Calculations on Sc6AsPS4 in Pmmn, #59 (2/2 superlattice) with PET-OMat-S (machine-learned potential) yield a G_VRH of 55.26 GPa, a Hill-averaged Young's modulus of 138.7 GPa, a Poisson's ratio νH in the Hill approximation of 0.255, a longitudinal sound velocity vl (polycrystalline) of 6.674 km s⁻¹, a polycrystalline transverse sound velocity of 3.826 km s⁻¹ and a Debye temperature from elastic wave velocities of 478.7 K. With optB86b-vdW, we obtain for rock-salt lead sulfide a G_VRH of 32.53 GPa, a Hill-averaged Young's modulus of 82.61 GPa, a c11 of 148.7 GPa, a c12 of 15.32 GPa, a c44 of 19.20 GPa and a Poisson's ratio νH in the Hill approximation of 0.270. When PbS (Fm-3m) is measured, the shear modulus is 31.9 GPa (galena, 298 K, isotropic average), the Young's modulus is 70.2 GPa (rock salt, ultrasonic sound velocity), the C11 is 127 GPa (galena, single crystal, 298 K), the C12 is 28.9 GPa (galena, 298 K), the C44 is 25 GPa (galena, single crystal, 298 K) and the Poisson's ratio is 0.28 (galena, isotropic mean value for mineral).